DFT results

CrYF6 [C2/m] by r2SCAN+U+rVV10 -> average Y Bader charge 2.44 e, average Cr Bader charge 2.07 e, average F Bader charge -0.75 e
InBeKF6 [P21/m] by r2SCAN -> average K Bader charge 0.91 e, average Be Bader charge 1.78 e, average In Bader charge 2.25 e, average F Bader charge -0.82 e
MgVPd6 [P4/mmm] by r2SCAN -> average Mg Bader charge 1.61 e, average V Bader charge 1.32 e, average Pd Bader charge -0.49 e
Rh3FeHf4 [P4/mmm] by r2SCAN -> average Hf Bader charge 1.51 e, average Fe Bader charge -1.22 e, average Rh Bader charge -1.61 e
C16H19BrO3S [P-1] by r2SCAN+rVV10 -> average C Bader charge 0.04 e, average H Bader charge 0.03 e, average O Bader charge -1.30 e, average S Bader charge 2.64 e, average Br Bader charge -0.09 e
K3Pb2PaS6 [C2/m] by r2SCAN+rVV10 -> average K Bader charge 0.81 e, average Pb Bader charge 1.07 e, average Pa Bader charge 2.34 e, average S Bader charge -1.15 e
MgZn2-type Tc2Tb by r2SCAN -> average Tb Bader charge 1.39 e, average Tc Bader charge -0.70 e
InAu2Ba [P63/mmc] by r2SCAN -> average Ba Bader charge 1.35 e, average Au Bader charge -0.88 e, average In Bader charge 0.41 e
K2VS2F [P-3m1] by r2SCAN -> average K Bader charge 0.83 e, average V Bader charge 1.57 e, average S Bader charge -1.18 e, average F Bader charge -0.87 e
PaFe2PbO8 [I-4m2] by r2SCAN+U -> average Pb Bader charge 2.20 e, average Fe Bader charge 1.86 e, average Pa Bader charge 3.07 e, average O Bader charge -1.12 e
Fe2Pt [C2/m] by r2SCAN -> average Fe Bader charge 0.38 e, average Pt Bader charge -0.75 e
AlZn2CuSe4 [I-42m] by r2SCAN -> average Cu Bader charge 0.42 e, average Zn Bader charge 0.83 e, average Al Bader charge 2.22 e, average Se Bader charge -1.07 e
HfCu2TeS2 [C2/m] by r2SCAN -> average Cu Bader charge 0.36 e, average Hf Bader charge 2.00 e, average Te Bader charge -0.76 e, average S Bader charge -0.98 e
2H-NbS2 [P63/mmc] by r2SCAN+rVV10 -> average Nb Bader charge 1.73 e, average S Bader charge -0.87 e
Ga2Po5 [I4/m] by r2SCAN+rVV10 -> average Ga Bader charge 0.48 e, average Po Bader charge -0.19 e
GaPtNd [Pnma] by r2SCAN -> average Nd Bader charge 1.56 e, average Pt Bader charge -1.64 e, average Ga Bader charge 0.09 e
Cm6ZrO12 [R-3] by r2SCAN -> average Bader charge of Cm 2.19 e, average Zr Bader charge 2.67 e, average O Bader charge -1.32 e
La5Au2Sb [I4/mcm] by r2SCAN -> average La Bader charge 1.16 e, average Au Bader charge -1.95 e, average Sb Bader charge -1.88 e
WPaRb2O6 [Fm-3m] by r2SCAN -> average Rb Bader charge 0.83 e, average Pa Bader charge 2.88 e, average W Bader charge 2.90 e, average O Bader charge -1.24 e
GaMgSrGe2 [I-4m2] by r2SCAN -> average Sr Bader charge 1.39 e, average Mg Bader charge 1.56 e, average Ga Bader charge -0.27 e, average Ge Bader charge -1.34 e
Co2P3O10 [P21/m] by r2SCAN+U -> average Co Bader charge 1.69 e, average P Bader charge 3.89 e, average O Bader charge -1.51 e
ZnCd2TeO6 [R3] by r2SCAN -> average Cd Bader charge 1.35 e, average Zn Bader charge 1.43 e, average Te Bader charge 3.39 e, average O Bader charge -1.25 e
Al3IrNi2Zr3 [P-62m] by r2SCAN -> average Zr Bader charge 1.54 e, average Ni Bader charge -2.30 e, average Ir Bader charge -3.94 e, average Al Bader charge 1.31 e
Co3LuB2 [P6/mmm] by r2SCAN -> average Lu Bader charge 1.60 e, average Co Bader charge -0.22 e, average B Bader charge -0.47 e